Calculated properties

Hf2Ti3Rh [R-3m, No. 166], neutral Rh-site vacancy, calculated in a cell of 24 atoms
functional: GAM
average DOS within approximately ±0.4 eV of the Fermi level: 1.413 states/eV per atom

CuAuSn8 [C222, No. 21]
functional: PET-OMAD-S (machine-learned potential)
highest Gamma-point phonon wavenumber of the calculated cell: 154.2 1/cm
ΔE_mix vs. Ccce AuSn4 and Ccce CuSn4: -0.193 meV/atom

ordered Mg0.25Cd0.75Se [P-43m, No. 215]
functional: r2SCAN+D3(BJ)-ATM
calculated energy gap: 1.6 eV

Ca4IrO6 [R-3c], Cd substituting for Ir, 1 in 4
functional: DFT (PBEsol)
net spin magnetisation per cell: 5 Bohr magnetons
maximum local spin moment: 0.814 Bohr magnetons

Ti3Nb2Ru5 [P4/mmm, No. 123], (110) facet, 6.5 Å thick film
functional: r2SCAN meta-GGA
remark: doubtful
average DOS within approximately ±0.2 eV of the Fermi level: 0.671 states/eV per atom

ZnTe [P6422], Be substituting for Zn, 1 in 12
functional: HSE06 hybrid DFT
substitution energy: 0.6 eV

LaAlSi2 [P-3m1], (11-20) surface, 4.2 Å film
functional: r2SCAN+SOC
vacuum work function: 3.8 eV

SrCrO4 [Imma]
functional: CHGNet 0.3.0 (machine-learned potential)
VRH shear modulus G: 9.60 GPa
aggregate Young's modulus Y (VRH): 25.63 GPa
highest Gamma-point phonon wavenumber of the calculated cell: 817.1 1/cm
Poisson's ratio (Voigt–Reuss–Hill average): 0.335
longitudinal sound velocity vl (polycrystalline): 3.347 km s⁻¹
transverse elastic wave velocity in the polycrystal: 1.666 km s⁻¹

WSe2, Ta substituting for W in a sheet, 1 in 12
functional: r2SCAN meta-GGA
remark: doubtful
vacuum work function: 5.5 eV

V4Fe4Ir5 [I4/m], (100) surface, 4.7 Å film
functional: r2SCAN meta-GGA
remark: doubtful
average DOS within approximately ±0.2 eV of the Fermi level: 0.597 states/eV per atom
spin polarization around the Fermi energy: -12.07 %
maximum local spin moment: 3.174 Bohr magnetons

hP16-WB3, O at the B position, 1-in-36 replacement
functional: r2SCAN meta-GGA
remark: doubtful: a label or description may not fit the structure that was computed
average distance from the dopant site to its 3 nearest neighbors: 1.916 angstrom

Sc4TiAs5 [I4/m, No. 87], neutral As-site vacancy (next to 5 Sc and 1 Ti), calculated in a cell of 40 atoms
functional: N12
average DOS within approximately ±0.4 eV of the Fermi level: 0.416 states/eV per atom

Sc2V2O7 [C2/m], (010) surface, 4.4 Å film
functional: PBEsol+DMFT
largest screened d-shell local moment in the paramagnetic phase: 0.805 Bohr magnetons
maximum equal-time d-shell moment: 1.605 Bohr magnetons
quasiparticle mass renormalization: 2.459

CuF3 [P6322]
functional: r2SCAN meta-GGA
length of lattice vector a: 4.692 angstrom
unit-cell edge length c: 4.451 angstrom

LaPtAl [Pnma, No. 62], (001) facet, 11.7 Å thick film
functional: r2SCAN meta-GGA
vacuum work function: 2.8 eV

Nb2Ir2In [P4/mbm], (100) surface, 3.8 Å film
functional: r2SCAN meta-GGA
average DOS within approximately ±0.2 eV of the Fermi level: 0.959 states/eV per atom

Ba3Au [Cmcm, No. 63]
functional: r2SCAN meta-GGA
average DOS within approximately ±0.4 eV of the Fermi level: 1.210 states/eV per atom

double perovskite Ba2HoNbO6
functional: MACE-MPA-0+D3(BJ) (machine-learned potential)
average volume per atom: 15 Å3/atom

BaSrAl4S8 [C222, No. 21]
functional: r2SCAN meta-GGA
calculated energy gap: 4.2 eV

NbWIr3Co3 [Amm2, No. 38]
functional: r2SCAN+rVV10
average DOS within approximately ±0.4 eV of the Fermi level: 0.539 states/eV per atom
spin polarization around the Fermi energy: -21.82 %
maximum local spin moment: 1.325 Bohr magnetons

Pb3Sn3S4Se2 [P-1], Au substituting for Sn (next to 3 S and 3 Se), 1 in 9
functional: AM05
remark: doubtful: it includes the strain energy of another functional's geometry
substitution energy: 1.4 eV

ZrNi5As [P4/mmm, No. 123], neutral As-site vacancy, pure-element reservoirs, 28-atom supercell
functional: optB86b-vdW
remark: doubtful: it includes the strain energy of another functional's geometry
ΔEf: 1.9 eV

Pd2PtAu7Ag [Cm, No. 8]
functional: r2SCAN meta-GGA
formation energy from the elements: -0.1 eV/atom

TiRu2FeC [C2/m]
functional: DFT (PBEsol)
average volume per atom: 12 Å3/atom

BaO3 [Aea2, No. 41], (010) facet, 10.7 Å thick film
functional: optB88-vdW
E_vac − E_VBM: 4.7 eV

Pd7In [Fm-3m, No. 225], Pb at the In position, 1-in-4 replacement
functional: r2SCAN-L
average DOS within approximately ±0.4 eV of the Fermi level: 1.185 states/eV per atom

WPt14Pd [P4/mmm, No. 123]
functional: r2SCAN meta-GGA
length of lattice vector a: 5.575 angstrom
unit-cell edge length c: 7.847 angstrom

Hf5Te4 [I4/m, No. 87], (101) facet, 10.5 Å thick film
functional: SOGGA
calculated energy gap: 0.0 eV

Mg3Nb6O11 [P-3m1, No. 164], As at the O position (next to 1 Mg and 3 Nb), 1-in-22 replacement
functional: MS0
remark: doubtful: it includes the strain energy of another functional's geometry
substitution energy: 6.4 eV

Cd3Zn3S5Se [P1], neutral Zn vacancy (site 1 of 3), 24-atom cell, from the pure elements
functional: MACE-MPA-0 (machine-learned potential)
ΔEf: 2.8 eV

AuCu3 [Pmmm, No. 47], Li at the Au position, 1-in-8 replacement
functional: BEEF-vdW
average DOS within approximately ±0.4 eV of the Fermi level: 0.284 states/eV per atom

InGa2Al5As8 [Cm, No. 8], neutral Al-site vacancy (site 2 of 5), calculated in a cell of 32 atoms
functional: DFT (PBEsol)
remark: doubtful
net spin magnetisation per cell: 0.289 Bohr magnetons
maximum local spin moment: 0.069 Bohr magnetons